DFT results

Compound & Case & Method & Remark & Result \\
\hline
α-cristobalite SiO2(101) with 4.9 single Si-OH groups per nm² & reaction O-H* + MoCl5 → O-MoCl4* + HCl (first ligand exchange), periodic surface cell, 1.63 nm² & RPBE//r2SCAN+rVV10 & not checked against measurements & E_ads before reaction (negative = bound) 0.38 eV; energy change on going from the separated reactants to the separated products 0.04 eV; reaction energy ΔE, separated reactants → adsorbed products (before desorption) 0.37 eV; desorption energy of the gaseous product -0.33 eV \\
clean (111) surface of Ir & reaction HfCl4 → HfCl3* + Cl* (dissociative adsorption), periodic surface cell, 1.02 nm² & r2SCAN+rVV10 & not checked against measurements & E_ads before reaction (negative = bound) -2.29 eV; reaction energy with the separated reactants as the zero of energy, to the product -1.95 eV \\
otherwise H-covered 4H-SiC(0001) & reaction C3H8(g) → CH(CH3)2* + H* (dissociative adsorption) at two neighbouring top atoms (bare Si and bare Si), 0.98 nm² cell & HSE06-D3(BJ)//r2SCAN+rVV10 & not checked against measurements; its electronic state is in doubt & E_ads before reaction (negative = bound) -0.32 eV; reaction energy with the separated reactants as the zero of energy, to the product -2.64 eV \\
hydroxylated monoclinic HfO2(-111) with 2.3×10¹⁴ cm⁻² terminal and 2.3×10¹⁴ cm⁻² bridging OH groups & reaction O-H* + HfI4 → O-HfI3* + HI (first ligand exchange), periodic surface cell, 1.31 nm² & ωB97M-V//r2SCAN+rVV10 & not checked against measurements; other bonds change too & E_ads before reaction (negative = bound) -3.28 eV \\